First-principles data

Formula  Space group  System  Functional  Theoretical widest gap near the Fermi level [eV]  Theoretical gap between filled and empty levels [eV]  Net spin moment of the cell [μB]  Largest spin moment on one atom [μB]  expt.
rhombohedral barium titanate  R3m  sodium atom occupying a titanium lattice site, substitution level 1/7  hybrid DFT (HSE06)  3.268  0.488  3  0.436  BaTiO3 (P4mm): band gap 3.2 eV (undoped)